Mn₂B₃ [Cmcm], ferromagnetic (001) planes stacked antiferromagnetically | hybrid DFT (HSE06) (remark: doubtful: it includes the strain energy of another functional's geometry) | energy relative to the ferromagnetic start: 155.7 meV per Mn atom
MnNa₂F₆ [P-31m], ferromagnetic (11-20) planes stacked antiferromagnetically | PBEsol+SOC (remark: doubtful: it includes the strain energy of another functional's geometry) | energy relative to the ferromagnetic start: -0.66 meV per Mn atom
GaMnZr₂Hf₃Sb₂ [Amm2], ferromagnetic (001) planes stacked antiferromagnetically | MS1 (remark: doubtful: it includes the strain energy of another functional's geometry) | energy relative to the ferromagnetic start: -9.22 meV per Mn atom
Ga₂Mn₂Si [P-3m1], ferromagnetic (11-20) planes stacked antiferromagnetically | mBEEF (remark: doubtful: it includes the strain energy of another functional's geometry) | energy relative to the ferromagnetic start: 152.0 meV per Mn atom
GaAu₃Mn [P2₁/m], NM calculation | DFT (r2SCAN) (remark: doubtful: it includes the strain energy of another functional's geometry) | energy relative to the ferromagnetic start: 2816 meV per Mn atom
Mn3Si [Pm-3n], spins alternating (111) planes | MS-B86bl (remark: doubtful: it includes the strain energy of another functional's geometry) | energy relative to the ferromagnetic start: -70.70 meV per Mn atom
LaMnSiN [P4/nmm], spins alternating (001) planes | hybrid DFT (HSE06) (remark: doubtful: it includes the strain energy of another functional's geometry) | energy relative to the ferromagnetic start: 2.86 meV per Mn atom
Au₂Ag₄Pd₃Mn₂ [C2/m], NM calculation | r2SCAN+rVV10 (remark: doubtful: it includes the strain energy of another functional's geometry) | energy relative to the ferromagnetic start: 3285 meV per Mn atom